According to PET-OMat-S (machine-learned potential), Pb replacing Ga in Li₂InGaSe₄ (lithium indium gallium selenide) (space group I-4, No. 82) (1 out of 5) has a substitution energy of 1.44 eV.
At the rev-vdW-DF2 level, Zr replacing Ti in titanium dichloride (space group Fmm2, No. 42) (1 out of 12) shows a substitution energy of -0.34 eV.
According to DFT-LDA, Ge replacing In in Zr₅In₂Sn intermetallic (space group I4/mcm, No. 140) (1 out of 8) (remark: doubtful: it includes the strain energy of another functional's geometry) has a substitution energy of -1.53 eV.
At the r2SCAN+SOC level, Te replacing Cu in infinite-layer SrCuO₂ (space group P4/mmm, No. 123) (1 out of 8) shows a substitution energy of 0.48 eV.
At the GAM level, Os replacing U in cubic double perovskite Ba₂UZnO₆ (1 out of 4) (remark: doubtful: it includes the strain energy of another functional's geometry) shows a substitution energy of 8.67 eV.
At the DFT (PBEsol) level, Fe replacing Pd in Co₃PdNi₆ intermetallic (space group P2₁/m, No. 11) (1 out of 4) shows a substitution energy of -0.34 eV.
According to r2SCAN meta-GGA, Bi replacing Si in monoclinic lanthanum oxyorthosilicate (1 out of 4) has a substitution energy of 8.36 eV.
At the HSE06 hybrid DFT level, Rb substituting for K in KYRuH6 (space group F-43m) (1 in 8) (remark: doubtful: it includes the strain energy of another functional's geometry) shows a substitution energy of 0.92 eV.